Simulation summary

HSE06 gives ZnMgK2STe2 (space group Cm) a calculated min. direct gap of 3.030 eV.
When CdCu2SiS4 (orthorhombic, Pmn21) at ambient pressure is measured, the band gap is 2.45 eV. r²SCAN gives wurtzite-stannite CdCu2SiS4 (external pressure of 5 GPa) a calculated min. direct gap of 1.677 eV.
Measurements on unstrained Cu2ZnGeS4 (stannite, I-42m) find a band gap of 2.25 eV (300 K, direct). M05-2X predicts that stannite-type CZGS (-1.5% (001) biaxial strain) has a calculated min. direct gap of 4.550 eV.
r2SCAN+D3(BJ)-ATM gives GaInKNaF6 (space group F-43m) (under +3% shear between [001] and [110]) a calculated min. direct gap of 4.478 eV.
PBEsol+D3(BJ)-ATM gives the Li-Ta-Ir-Al compound LiTaIrAl (space group F-43m) (external pressure of 12 GPa) a calculated min. direct gap of 1.245 eV.
Measurements on MgO (rocksalt, Fm-3m) find a band gap of 7.77 eV (300 K). QSGW predicts that MgO (magnesia) (space group P3m1) has a calculated min. direct gap of 7.656 eV.
DD-RSH-CAM predicts that Ca2BiSbO6 (space group R-3) has a calculated min. direct gap of 5.279 eV.
HSE06 predicts that CsCdCuSe2 (cesium cadmium copper selenide) (space group Cmme) has a calculated min. direct gap of 3.109 eV.